DFT results

Formula & Space group & Theory & Remark & Incompressibility [GPa] \\
\hline
HfZrRh$_2$As$_2$ & R3m, No. 160 & PBEsol & - & 165 \\
ordered KLiSe$_{0.25}$S$_{0.25}$Te$_{0.5}$ & I4mm, #107 & HSEsol+SOC & - & 25 \\
Al$_4$HfZrN$_4$ & P2/m, No. 10 & HSE06+D3(BJ) & - & 202 \\
TaV$_3$S$_4$Se$_4$ & P3m1, No. 156 & r²SCAN+D3(BJ) & doubtful & 47 \\